First-principles data

- beta-Si3N4 (P63/m), Ti on Si's site next to a vacancy of N, charge 0, spin 1/2, on the N site with 3 Si at a mean 1.73 Å, about Cs symmetry: r²SCAN on HSE06 geometries total net spin on nitrogen atoms 0.18 electrons, total net spin on silicon atoms 0.26 electrons, total net spin on titanium atoms 0.57 electrons